DFT results

crystal	space group	method	interband ε_2 at 0.5 eV	interband ε_2 at 0.75 eV	interband ε_2 at 1 eV	interband ε_2 at 1.25 eV	interband ε_2 at 1.5 eV	interband ε_2 at 2 eV
HfGa12	Im-3	DFT (r2SCAN)	148	115	117	98	72	36